Calculated properties

(110) TiCo surface [Pm3̄m], 6.2 Å film
functional: DFT (r2SCAN)
remark: doubtful: it includes the strain energy of another functional's geometry
surface energy σ: 2.25 J/m²

(110) L10 CoNi surface, 5.1 Å film
functional: DFT (PBEsol)
mean NN distance: 2.398 angstrom
film thickness measured between the outermost atomic centers: 3.378 angstrom
minimum nearest-neighbour distance: 2.391 angstrom